| Crystal | Space group | System | measured | Functional | Remark | Result |
|---|---|---|---|---|---|---|
| RuMgLaSrO₆ | Pc, monoclinic | - | - | HSE06 with spin-orbit coupling where it matters, at 300 K | without spin-orbit coupling | hole density-of-states effective mass (HSE06) 5.38 m0 |
| orthorhombic Ca2Si | Pnma | - | band gap = 0.9 eV (298 K) | QSGW with the vertex | - | QP energy gap at the vertex-corrected QSGW level 0.65 eV; minimum vertical gap Eg,dir at the vertex-corrected QSGW level 0.65 eV |
| CdMgLi₂P₂ | P4̄m2, tetragonal | - | - | HSE06 | - | average volume per atom 18 Å3/atom |
| D023 HfAl3 | I4/mmm | - | - | r²SCAN | - | root mean square Fermi velocity 7.30 10⁵ m/s |
| AgZn2GaO4 | I-42m | - | - | r²SCAN | - | density ρ 6.15 g/cm^3; signed distance to the hull of all other phases (positive above) 79 meV atom⁻¹; cohesion energy 3.95 eV atom⁻¹ |
| K4Fe(P3O9)2·4H2O | P-1 | - | - | Slack's formula on r²SCAN+U's elastic constants | - | κL (Slack, 300 K) 0.5 W m-1 K-1 |
| ZnCdSeS | R3m, rhombohedral | - | - | r²SCAN+rVV10 | - | lattice thermal conductivity along the a axis at room temperature from the Boltzmann transport equation with r2SCAN 5.04 W m-1 K-1; b-axis κl at room temperature obtained by solving the BTE with the r²SCAN functional 5.04 W m-1 K-1; lattice thermal conductivity along the c axis at room temperature (BTE, r2SCAN) 5.34 W m-1 K-1; κ-weighted median phonon MFP (r2SCAN, BTE, 300 K) 80.0 nm; isotopically pure average lattice thermal conductivity at room temperature (r2SCAN, BTE) 5.24 W m-1 K-1; four-phonon (4ph) share of scattering among the phonons responsible for heat transport at room temperature from the Peierls–Boltzmann equation in r2SCAN 25.0 % |
| rock salt MgTe | - | - | MgTe (wurtzite, P63mc): formation enthalpy = -1.084 eV/atom (298 K) | r²SCAN | - | ΔEf -1.0 eV atom⁻¹ |
| Ba4Zr3TiO12 | P4/mmm | - | - | G0W0 with spin-orbit coupling | - | theoretical band-gap energy 3.6 eV |
| SnKAs | P6₃mc, hexagonal | - | - | r²SCAN+rVV10 | - | ΔEf -0.5 eV atom⁻¹ |
| Fe₂SrP₂ | I4/mmm, tetragonal | - | band gap = 0 eV (a metal, no gap) | r²SCAN+rVV10 | - | theoretical band-gap energy 0.0 eV |
| In₃Te₂ | R3̄m, rhombohedral | (0001) facet | - | r²SCAN | - | surface energy per unit area 0.2 J/m² |